rutile GeO2, (100) surface, 4.4 Å thick layer
functional: GGA-PBEsol
ionization potential: 8.60 eV

orthorhombic SnZnN2 [Pca2_1], (100) surface, 5.9 Å thick layer
functional: GGA-PBE
ionization potential: 5.07 eV